First-principles data

r2SCAN gives the (100) surface of In2AlAs2Sb [Imm2] (4.4 Å film) an E$_{vac}$ − E$_{CBM}$ of 3.69 eV.